CuCdSeI (space group Pna2₁, #33) | r²SCAN+rVV10 | magnetic moment: 0.00 μB per atom
ordered Mg₀.₅Cd₀.₅SnP₂ (space group I4̄, #82) | r2SCAN meta-GGA | electronic contribution to the dielectric constant from r2SCAN: 9.22
CaGe (space group Cmcm, #63), (010) face | r2SCAN meta-GGA | γ_surf: 0.53 J/m^2
Ba₂LuBiO₆ (space group R3̄, #148) | a fit to the RPA's screening (on r²SCAN's bands) | inverse screening length: 1.38 Å⁻¹
LaAuO₃ (space group Pbcm, #57) | r2SCAN meta-GGA | bulk modulus K: 116 GPa
La6HfO12 (space group R-3) | r2SCAN meta-GGA | theoretical density: 6.45 g/cm^3 | energy above the lowest-energy combination of other phases: 96 meV/atom | cohesive energy: 6.83 eV atom⁻¹ | electronic DOS g(EF): 0.47 per eV per atom
BaCu₂GeS₄ (space group P3₁21, #152) | r²SCAN+rVV10 | theoretical density: 4.53 g/cm^3 | energy above the lowest-energy combination of other phases: -1 meV/atom | cohesive energy: 4.33 eV atom⁻¹ [measured: BaCu2GeS4 (trigonal): density 4.473 g/cm³ (calculated from X-ray cell)]
CuMg₂InSe₄ (space group Cm, #8) | r2SCAN meta-GGA | formation energy per atom: -0.98 eV atom⁻¹
InWO₄ (space group C2/m, #12) | r2SCAN meta-GGA | V/N: 11.9 A^3/atom
Sc₆WO₁₂ (space group R3̄, #148), temperature: 300, grain: 20, mass of: Sc, mass: 114.8 | Boltzmann equation in r²SCAN, with Sc's mass set to 114.8 | mean phonon thermal conductivity κph for 20 nm grains at 300 K from the Boltzmann transport equation with r2SCAN force constants and an altered mass for one atomic species: 2.21 W/m-K
MnCo₅Ga₄ (space group P4/mmm, #123), temperature: 300 | Boltzmann equation in r²SCAN | average phonon linewidth-to-frequency ratio at 300 K from the Boltzmann transport equation with r2SCAN: 0.63 % | relative coherence contribution to the lattice thermal conductivity at 300 K (BTE, r2SCAN): 3.54 %
GeSiO4 (space group P3121), temperature: 300 | HSE06 hybrid DFT | largest principal value of the lattice thermal conductivity tensor at 300 K (HSE06, phonon BTE): 7.48 W/m-K | direction-averaged LTC in the isotopically pure limit at 300 K (phonon BTE at the HSE06 level): 5.07 W/m-K | 4-phonon scattering normalised by total scattering for heat-transporting modes at 300 K (phonon Boltzmann equation, HSE06 hybrid DFT): 27.1 % | HSE06 BTE mean free path Λ50 at 50% thermal conductivity accumulation at 300 K: 30.8 nm | κph(300 K) along a from HSE06 Boltzmann transport calculations: 3.82 W/m-K | BTE-calculated LTC along the b axis at 300 K using HSE06: 3.82 W/m-K
ordered ZnTe₀.₂Se₀.₈ (space group I4̄m2, #119) | r²SCAN+rVV10, harmonic | lowest wavenumber of the cell-doubling phonons calculated with r2SCAN (negative if imaginary): 29 cm^-1 | largest vibrational wavenumber at the Brillouin-zone centre (r2SCAN, LO shift omitted): 238 cm^-1 | min. optical phonon freq. at Γ (DFT-r2SCAN, neg. if imag.): 47 cm^-1 | mode-averaged phonon frequency ω_avg from the r2SCAN meta-GGA: 150 cm^-1 | zero-point vibrational energy (ZPVE) from the r2SCAN meta-GGA: 27.9 meV/atom | upper bound over lower bound of the lowest forbidden phonon frequency range (DFT-r2SCAN, 1 if there is none): 1
Co₄ZnSi₃ (space group R3, #146) | r2SCAN meta-GGA | magnetic moment: 0.27 μB per atom
Au₂ZnGa₂ (space group P6₃/mmc, #194) | r2SCAN meta-GGA | magnetic moment: 0.00 μB per atom
SrBi₂O₆ (space group P3̄1m, #162) | HSE06 hybrid DFT | HSE06 conduction-band complexity factor: 1 | HSE06 electron effective mass along the lightest direction: 0.38 mₑ | HSE06 electron effective mass along the heaviest direction: 0.55 mₑ | minimum same-k energy spacing from the lowest conduction band to the next near the conduction band minimum in HSE06: 2.43 eV | assured Nv*K* for electrons (HSE06): 1 | assured HSE06 electron DOS effective mass: 0.42 mₑ